First-principles data

| Compound | Space group | Functional | Result |
|---|---|---|---|
| Sr$_{3}$Ta$_{4}$O$_{12}$ | Im$\bar{3}$ | r²SCAN | Drude plasma energy 3.8 eV; ⟨v_F²⟩^(1/2) 0.63 ×10⁶ m/s; electron–phonon coupling-weighted log-average phonon energy ħω_log 35 meV; α²F(ω)/ω-weighted RMS phonon energy 49 meV; electron-phonon coupling constant λ times mean square phonon energy 490 meV²; energy below which phonons contribute 50% of the EPC constant λ 40 meV |
| Mg$_{3}$PtAu$_{2}$ | P4/mmm | PBEsol + spin-orbit coupling | Drude plasma energy 7.2 eV; ⟨v_F²⟩^(1/2) 1.03 ×10⁶ m/s; electron–phonon coupling-weighted log-average phonon energy ħω_log 7.1 meV; α²F(ω)/ω-weighted RMS phonon energy 13 meV; electron-phonon coupling constant λ times mean square phonon energy 63 meV²; energy below which phonons contribute 50% of the EPC constant λ 7.2 meV |
| TaO | Pm$\bar{3}$m | PBEsol + spin-orbit coupling | Drude plasma energy 5.3 eV; ⟨v_F²⟩^(1/2) 0.65 ×10⁶ m/s; D(E$_{F}$) including both spins 0.31 per eV per atom; electron–phonon mass-enhancement parameter λ 0.48; electron-phonon coupling parameter for transport 0.51; phonon energy at which the cumulative transport electron-phonon coupling reaches half its total 17 meV |
| Sc$_{3}$Sb$_{2}$Te | Immm | r²SCAN | Drude plasma energy 3.7 eV; ⟨v_F²⟩^(1/2) 0.59 ×10⁶ m/s; electron–phonon coupling-weighted log-average phonon energy ħω_log 18 meV; α²F(ω)/ω-weighted RMS phonon energy 20 meV; electron-phonon coupling constant λ times mean square phonon energy 82 meV²; energy below which phonons contribute 50% of the EPC constant λ 22 meV |
| Mg$_{4}$AuIn$_{2}$ | I4/mmm | r²SCAN | ω$_{p}$ (E ∥ a) 7.5 eV; Drude plasma energy ħω_p in the c direction 5.5 eV |
| Zr$_{5}$Ir$_{3}$ | P6$_{3}$/mcm | r²SCAN | Drude plasma energy 2.7 eV; ⟨v_F²⟩^(1/2) 0.26 ×10⁶ m/s; D(E$_{F}$) including both spins 0.83 per eV per atom; electron–phonon mass-enhancement parameter λ 0.73; electron-phonon coupling parameter for transport 0.82; phonon energy at which the cumulative transport electron-phonon coupling reaches half its total 13 meV |
| ordered TiSb$_{0.5}$P$_{0.5}$ | P6$_{3}$/mmc | PBEsol + spin-orbit coupling | ω$_{p}$ (E ∥ a) 2.2 eV; Drude plasma energy ħω_p in the c direction 2.0 eV |
| YPt$_{4}$Au | F$\bar{4}$3m | r²SCAN | Drude plasma energy 5.3 eV; ⟨v_F²⟩^(1/2) 0.66 ×10⁶ m/s; D(E$_{F}$) including both spins 0.43 per eV per atom; electron–phonon mass-enhancement parameter λ 0.56; electron-phonon coupling parameter for transport 0.59; phonon energy at which the cumulative transport electron-phonon coupling reaches half its total 6.2 meV |